1. Bi2SnTe4 (R-3m, #166): HSEsol calculated band gap 0.64 eV
2. BiTi8O7 (Cmmm, #65): r2SCAN volume 12.4 Å³/atom
3. BaC2 (P4/mmm, #123): r2SCAN density 4.41 g/cm³, cohesive energy 5.68 eV/atom [measured: BaC2 (I4/mmm): density 3.9 g/cm³ (X-ray density)]
4. BaHgIn3 (I4mm, #107): r2SCAN magnetic moment 0.00 μB/atom